formula & system & functional & remark & result \\
\hline
SiH2(NEt2)2 adsorbed on chlorinated rutile TiO2(110), with 2.6 terminal Cl and 2.6 bridging Cl per nm² & coverage 0.44 per nm², intact & RPBE-D3//r2SCAN+rVV10 & not checked against measurements; the gap nearly closes, so it's sensitive to the cell and method; depends on the slab's thickness; at best metastable, as a reacted form is lower in r2SCAN+rVV10 & adsorption energy (negative if bound) -1.17 eV \\
NO* on O-precovered Ru(0001), 9.8 O nm⁻² & 1.02 nm² cell & r2SCAN+rVV10//rev-vdW-DF2 & the same calculation in rev-vdW-DF2 missed its lab check on clean surfaces & adsorption energy (negative if bound) -2.42 eV; change in adsorption energy from the clean surface (positive if weaker) 0.48 eV \\
PH3/GaP(110) adsorption system with a bare substrate & coverage 0.80 per nm², intact & RPBE-D3//r2SCAN+rVV10 & the same calculation in r2SCAN+rVV10 missed its lab check & adsorption energy (negative if bound) -0.69 eV \\
H2(ads) on NiSi2(111) with Si termination and a precoverage of 13.0 Si/nm² & 1.15 nm² cell & optB88-vdW//rev-vdW-DF2 & the same calculation in rev-vdW-DF2 missed its lab check on clean surfaces & adsorption energy (negative if bound) -0.09 eV; change in adsorption energy from the clean surface (positive if weaker) -0.03 eV \\